Simulation summary

Calculations on RbY4TaO9 (P21/m, monoclinic) (face: (1 2 2)) with r2SCAN+rVV10 yield an area fraction of {122} facets in the Wulff shape of 44 %.